First-principles data

Pca2_1 HfO2 (101) slab in vacuum (8 cation layers), polar axis along c, 3 H2O adsorbed on each surface and 1 H⁺ transferred from the positive to the negative surface per 36 Å² cell / r²SCAN on r²SCAN+rVV10 geometries (remark: not checked against measurements) / surface energy γ (mean of both faces, relative to the crystal and free H2O at 0 K): -0.15 J m⁻² / energy with respect to the bulk monoclinic (P21/c) phase and isolated H2O at 0 K: 18.8 meV per cation / bulk energy of the parent phase with respect to monoclinic P21/c bulk: 61.7 meV per cation / change in total energy per cell when the adsorbate-free film takes up H2O (negative if stabilizing): -10.218 eV
free-standing (112) slab of tetragonal (P42/nmc) Hf0.5Zr0.5O2 with 8 cation layers, indices in the a, b, c = 3.6, 3.6, 5.2 Å setting, Hf/Zr alternating plane by plane, after adsorption of 2 H2O per side per 37 Å² cell / one-shot HSE06 on r²SCAN+rVV10 orbitals and geometries (remark: the same calculation in r2SCAN+rVV10 missed its lab check; it may have no barrier to the lower form; only metastable) / surface energy γ (mean of both faces, relative to the crystal and free H2O at 0 K): 0.19 J m⁻²
free-standing (101) slab of tetragonal (P42/nmc) ZrO2 with 5 cation layers, indexed with a = 3.6 Å, b = 3.6 Å, c = 5.2 Å, no adsorbates / r²SCAN+rVV10 (remark: not checked against measurements) / surface energy γ (mean of both faces): 1.46 J m⁻² / energy with respect to the bulk monoclinic (P21/c) phase: 475.5 meV per cation / bulk energy of the parent phase with respect to monoclinic P21/c bulk: 60.9 meV per cation / magnitude of the vacuum-level offset between the two faces: 0.00 eV
free-standing rutile (P42/mnm) TiO2(101) slab with 5 cation layers, without adsorbed species / LDA on r²SCAN+rVV10 geometries (remark: not checked against measurements) / surface energy γ (mean of both faces): 1.41 J m⁻² / magnitude of the vacuum-level offset between the two faces: 0.01 eV